Computed values

Compound & System & Functional & Remark & O 1s XPS binding energy shift (initial-state approximation) referenced to the mean of all O sites in the defect-free film [eV] & Defect-induced initial-state shift in the O 1s binding energy of the same atom [eV] \\
\hline
non-crystalline In–Ga–Zn oxide with [In]:[Ga]:[Zn] = 4:2:3 & O atom (bonded to 2 In and 1 Ga; 2.87 Å from the defect) at an O vacancy holding one H (charge +1; as H on metal; the missing O was bonded to 3 In; nearest metals In at 2.0 Å, In at 2.2 Å, In at 2.2 Å, Ga at 3.0 Å and Zn at 3.1 Å) & DFT (r2SCAN) & not checked against measurements; a learned potential made the glass; without the cell's charged background, about 0.2 eV higher per unit of positive charge; with the core hole its sign may differ & -0.32 & 0.08 \\
low-density amorphous InGaZnO$_4$ (5.24 g/cm³) & O atom (bonded to 2 In and 2 Zn; 3.70 Å from the defect) at an O vacancy holding one H (charge +1; as H on metal; the missing O was bonded to 2 In and 2 Zn; nearest metals In at 2.0 Å, Zn at 2.2 Å, In at 2.2 Å, Zn at 2.3 Å and Ga at 3.4 Å) & DFT (r2SCAN) & not checked against measurements; a learned potential made the glass; without the cell's charged background, about 0.2 eV higher per unit of positive charge; with the core hole its sign may differ & -0.10 & 0.20 \\